crystal & case & functional & remark & ΔBE(Zn 2p) relative to the Zn mean in the defect-free film [eV] \\
\hline
a-InGaZnO4 at a low density of 4.75 g/cm³ & Zn atom (neighbours O at 1.88, 1.97 and 1.98 Å; H at 1.74 Å; nearest metal In at 2.99 Å; 1.74 Å from the defect) at an O vacancy holding one H (charge +1; as H on metal; the missing O was bonded to 1 In, 1 Ga and 1 Zn; nearest metals In at 2.0 Å, Zn at 2.0 Å, Ga at 3.4 Å, In at 3.6 Å and Zn at 4.1 Å) & LAK ΔSCF on r2SCAN geometries & not checked against measurements; a learned potential made the glass; without the cell's charged background, about 0.2 eV higher per unit of positive charge & 0.21 \\